Ru2Rh (C2/m, #12) was studied in BLYP, where its density of states within about 0.2 eV of the Fermi level equals 0.993 states/eV per atom. Cd5HgS3Se3 (Pm, #6) was studied in PBE+rVV10L (remark: doubtful: it includes the strain energy of another functional's geometry), where its formation energy equals -0.53 eV per atom. Ge substituting for Si (next to 4 Mo, 2 Si and 4 W) in W2Mo3Si3 (C2/c) (1 in 12) was studied in r²SCAN, where its substitution energy equals 1.12 eV. The (100) surface plane of La2Ni2In (P4/mbm, #127) (film thickness 7.5 Å) was studied in GGA-PBEsol, where its surface energy equals 1.19 J/m². B substituting for C (site 1 of 2) in 4H-SiC (P63mc) (1 in 16) was studied in GGA-PBEsol, where its lattice constant a equals 3.087 Å, its lattice constant c equals 10.17 Å, its mean distance from the doped site to its 4 nearest neighbours equals 1.948 Å and its change in volume per atom equals 1.373 %. The (11-20) surface plane of ordered In0.25Ga0.75P (P3m1, #156) (film thickness 9.9 Å) was studied in HSE06@PBE, where its ionization potential equals 5.77 eV. The (010) surface plane of zirconium diphosphide (Pnma, #62) (film thickness 3.5 Å) was studied in r²SCAN+rVV10, where its work function equals 4.57 eV. A (11-20) film of In2PSb (about 8 Å thick (on the ordered crystal's own axes)) was studied in r²SCAN, where its density of states within about 0.2 eV of the Fermi level equals 0.451 states/eV per atom. Within GGA-PBE, SrCaF4 (P4/mmm) is found to have a bulk modulus of 70 GPa. HfFeGe (P-62m, #189) was studied in GGA-PBEsol, where its volume equals 14.7 Å³ per atom. A Cd substitutional on Ga (site 1 of 3) in In2Ga3AlAs6 (Pm, #6) (1/6 substitution) was studied in LDA (remark: doubtful: it includes the strain energy of another functional's geometry), where its substitution energy equals 1.06 eV. The (10-10) surface plane of wurtzite zinc sulphide (film thickness 9.8 Å) was studied in r²SCAN, where its mean distance to the nearest neighbour equals 2.273 Å, its distance between the film's outermost nuclei equals 8.017 Å and its shortest distance between two atoms equals 2.204 Å.